Calculated properties

Task: estimate the B3LYP-D4/C-PCM result for the intermediate in the aqueous cleavage of the B-O bond of [B(OH)F2-OSiH3]⁻ (a cluster model of borosilicate glass) by HF (3 further explicit waters, etchant at 1 mol/L, dissociative path; at this point: with the bond broken and nothing in its place).
Answer: B-O distance (bond to the leaving group) 2.561 Å

Task: estimate the B3LYP-D4/C-PCM result for the first transition state in the aqueous cleavage of the B-O bond of [B(OH)F2-OSiH3]⁻ (a cluster model of borosilicate glass) by HF with H3O⁺ (3 further explicit waters, etchant at 1 mol/L, its parts already together, dissociative path; at this point: B-O breaks and 2 H transfers).
Answer: B-O distance (bond to the leaving group) 2.248 Å and magnitude of the imaginary frequency 83 cm-1

Task: estimate the B3LYP-D4/C-PCM result for the second transition state in the aqueous cleavage of the B-O bond of B(OH)F-OSi(OH)3 (a cluster model of borosilicate glass) by acid hydrolysis with H3O⁺ (3 further explicit waters, etchant at 1 mol/L, associative path; at this point: 2 H transfers).
Answer: B-O distance (bond to the leaving group) 1.548 Å and magnitude of the imaginary frequency 523 cm-1

Q: What does B3LYP-D4/C-PCM give for the first transition state in the aqueous cleavage of the B-O bond of B(OH)2-OB(OH)2 (a cluster model of B2O3) by H3PO4 (3 further explicit waters, etchant at 1 mol/L, associative path; at this point: B-O forms)?
A: The B-O distance (bond to the leaving group) is 1.420 Å, the magnitude of the imaginary frequency is 195 cm-1, the B-O distance (forming bond) is 1.857 Å and the angle between the forming bond and the bond to the leaving group is 102 degrees.

Q: What does B3LYP-D4/C-PCM give for the second intermediate in the aqueous cleavage of the B-O bond of B(OH)2-OSi(OH)3 (a cluster model of borosilicate glass) by NH2OH (by its O) (3 further explicit waters, etchant at 1 mol/L, associative path; at this point: adduct)?
A: The B-O distance (bond to the leaving group) is 1.640 Å.

Q: What does B3LYP-D4/C-PCM give for the second transition state in the aqueous cleavage of the B-O bond of [B(OH)2(OOH)-OH]⁻ by H2O2 (keeping its O-O bond) (3 further explicit waters, etchant at 1 mol/L, dissociative path; at this point: B-O forms)?
A: The B-O distance (bond to the leaving group) is 3.634 Å, the magnitude of the imaginary frequency is 151 cm-1, the B-O distance (forming bond) is 2.278 Å and the angle between the forming bond and the bond to the leaving group is 44 degrees.

Task: estimate the B3LYP-D4/C-PCM result for the first transition state in the aqueous cleavage of the B-O bond of [B(OH)3-OH]⁻ by H2O2 (keeping its O-O bond) (3 further explicit waters, etchant at 1 mol/L, dissociative path; at this point: B-O breaks and H transfer).
Answer: B-O distance (bond to the leaving group) 2.014 Å and magnitude of the imaginary frequency 234 cm-1